crystal, symmetry, system, functional, remark, result, experiment
tetrataenite (NiFe), -, (001) plane strained biaxially by +0.5%, DFT (PBE), -, lattice constant a 2.530 Å; cell parameter along the c axis 3.567 Å; ρ 8.329 g/cc; mean NN distance 2.526 Å; shortest bond length from Ni to its first coordination sphere 2.526 Å; distance from Ni to its farthest first-shell neighbor 2.530 Å, "unstrained NiFe (tetrataenite, P4/mmm): a = 2.533, c = 3.582 Å (X-ray diffraction), density 8.275 g/cm³ (calculated from cell)"
ScY6Li, "P-6m2, No. 187", -, PET-MAD-S 1.6 (machine-learned potential), -, E_f 0.10 eV atom⁻¹, -
Y2NBr3, "Ibam, No. 72", -, r2SCAN meta-GGA, -, electron effective mass 1.27 mₑ, -
ordered Sn0.25Ge0.75S0.5Se0.5, "Pm, No. 6", -, rev-vdW-DF2, -, lattice constant a 4.339 Å; length of lattice vector b 3.872 Å; cell parameter along the c axis 11.03 Å; ρ 5.005 g/cc; mean NN distance 2.509 Å; lattice parameter β (conventional cell) 90.44 °, -
ordered Hf0.75Ti0.25N, "Pmm2, No. 25", "uniaxial [001] strain of -2.25%, laterally clamped", r2SCAN meta-GGA, -, energy relative to the unstrained structure 10.33 meV atom⁻¹; axial stress under uniaxial loading (tensile positive) -13.26 GPa, -
NbWS4, Cm, -, PBE+D3(BJ), -, N(E) within ~0.2 eV of EF 0.449 states/eV per atom, -
ordered Hf1.5Ti0.5N, "Amm2, No. 38", "ε_[001] = +2.4%, uniaxial", DFT (PBE), -, N(E) within ~0.2 eV of EF 0.443 states/eV per atom; energy relative to the unstrained structure 7.535 meV atom⁻¹; axial stress under uniaxial loading (tensile positive) 6.619 GPa, -
MnBiSbSe4, -, two-dimensional (2D) nanosheet, DFT (PBEsol), -, largest on-site spin moment 4.103 Bohr magnetons, -
TaSiC2, "P6_3mc, No. 186", "ε_[1-100] = -0.75%, uniaxial", PET-OMAD-S (machine-learned potential), -, V/N 12.2 Å³/atom, -
Ru3Ir2Co, "C2/m, No. 12", -, DFT (PBEsol), -, net magnetization 0.08 μ_B/atom, -
PbGeCTe, R3m, -, rVV10, doubtful, N(E) within ~0.2 eV of EF 0.161 states/eV per atom, -
ordered CdS0.5Se0.5, "P-4m2, No. 115", -, HSEsol, -, calculated minimum direct band gap 1.661 eV, -
ordered Ga0.6Al0.4P0.8As0.2, "Cm, No. 8", "ε_[001] = +1%, uniaxial", DFT (PBEsol), -, calculated minimum direct band gap 1.721 eV, -
PbGeSeTe, "R3m, No. 160", -, MACE-MPA-0 (machine-learned potential), -, minimum optical phonon frequency ω_min at the Γ point (imaginary modes negative) 54.51 cm-1, -
AgSbBr4, "R-3m, No. 166", -, DFT-LDA, doubtful, N(E) within ~0.2 eV of EF 0.491 states/eV per atom, -
GeSi2O6, "C2, No. 5", -, DFT (PBE), -, electron effective mass 0.53 mₑ, -